First-principles data

Calculations on an O vacancy defect in HZO (HfZrO$_4$) (Pc) (polar orthorhombic phase, Hf and Zr in alternate (001) planes, charge -1, spin 1/2, on the O site with 2 Hf and 2 Zr at a mean 2.19 Å, about C1 symmetry, nucleus: Hf with 6 O at 2.04 to 2.23 Å, 3.39 Å from the atom with the most spin) with PBEsol on HSE06 geometries yield a Voronoi spin population of the atom of 0.085 electrons.
With r2SCAN+rVV10, we obtain for the reaction Zn-O + H2O → Zn-OH + H-O of one molecule with one Zn-O bond in non-crystalline InGaZnO$_4$ (at one 1.99 Å bond picked for a low product, with the attacked Zn bonded to 4 O, and the leaving O to 1 Ga, 1 Zn and 1 In at angles of 100° and 116° to the bond, before the molecule comes) (remark: a learned potential made the glass) a net atomic charge on the attacked Zn (Bader) of 1.28 e and a Bader charge of the leaving oxygen of -1.27 e.
Calculations on the gas-phase dissociative ionization e⁻ + MoO2Et → MoO2 + C2H5⁺ + 2 e⁻ with B2GP-PLYP-D3(BJ)//ωB97X-D3(BJ) (remark: not checked against measurements) yield a thermodynamic threshold energy at 0 K of 11.22 eV.
Calculations on a substitutional Ti impurity at the Li site in LiNbO3-type lithium tantalate with G₀W₀@r2SCAN + r2SCAN relaxation energies (remark: less sure for a partly filled d or f shell; a charge may not be stable; the host's gap is unsure; a doubtful quasiparticle; not converged with the cell's size; not checked against measurements) yield a (0/1-) acceptor level above the valence band of 5.35 eV.
Calculations on the germanium–technetium neutral-atom pair in isolation (head-on impact, CM-frame energies, lowest electronic state obtained) with scalar-relativistic MP2 (remark: not checked against measurements) yield a distance of closest approach at 1000 eV of 0.618 Å.
With B3LYP-D4/C-PCM, we obtain for the intermediate in the aqueous cleavage of the Si-F bond of SiH(SiH3)2-F (a cluster model of silicon after a halogen's etch) by water (3 further explicit waters, in pure water, associative path; at this point: adduct) a silicon–fluorine separation along the bond to the leaving group of 1.780 Å, a Si-O bond length (entering group) of 1.912 Å and a bond angle between the newly attached and departing groups of 175 degrees.
Calculations on the reactant complex of the gas-phase addition Ta((CH3)3CN)(N(CH3)2)3 + NH3 → Ta((CH3)3CNH)(N(CH3)2)3(NH2) (singlet spin state) with ωB97X-D3(BJ) yield a molar entropy at 298 K and 1 bar referenced to the isolated reactants of -130.1 J/(mol K) and a Hirshfeld charge of the first reactant fragment of -0.22 e.
Calculations on randomly distributed substitutional Al on Ti sites in titanium aluminide (TiAl) (P4/mmm) (5.9 defects per 100 lattice sites, i.e. 12% of the Ti sublattice, static lattice, directionally averaged) with PBEsol + Kubo-Greenwood (remark: not checked against measurements) yield an electrical resistivity in the T → 0 limit of 71.9 uOhm cm and a ρ$_{res}$/c (c = defect concentration) of 12 μΩ cm per % of sites.